Simulation summary

crystal; symmetry; case; method; remark; density of states within about 0.2 eV of the Fermi energy [states/eV per atom]
(100)-oriented Pd₆CuAs surface; I4/mmm, No. 139; 4.0 Å thick film; r²SCAN; doubtful; 0.863